First-principles data

MoVNb2Se6 [P63/mcm] by r2SCAN meta-GGA -> density 6.50 g/cm³, cohesive energy 4.79 eV/atom
Y2Be2(BO3)3(OH)·H2O [P1] by r2SCAN+rVV10 -> density 3.31 g/cm³, energy above competing phases 45 meV/atom, cohesive energy 6.23 eV/atom